AlB2-type YB2 [P6/mmm], Ti substituting for Y, 1 in 8 | rev-vdW-DF2 | density of states within about 0.4 eV of the Fermi energy 0.337 states/eV per atom
BaNiSn intermetallic [#198], (001) facet, 10.3-Å-thick slab | HSE06 | E_vac − E_F 3.0 eV